DFT results

formula & symmetry & system & functional & net moment [μB per atom] \\
\hline
Cr3RuAl4 & P4/mmm & - & mBEEF & 1.17 \\
tetragonal PdMn & P4/mmm, #123 & -0.75% uniaxial strain along [001] & PBEsol & 0.00 \\